Computed values

formula	system	theory	remark	Bader effective charge of molybdenum in the ground state [e]	Bader charge of Mo with the core hole (hole charge included) [e]
uncovered (110) face of molybdenum	surface Mo atom (bonded to 10 Mo, and to S of the adsorbate; level with the adsorbate-free surface's top heavy atom; one of 2 alike) beside the adsorbed product of the step EtSH → SEt* + H* (EtSH dissociates at a bond to H), surface coverage 0.89 nm⁻²	r²SCAN on r²SCAN+rVV10 geometries	the product may have lower forms	0.13	-0.32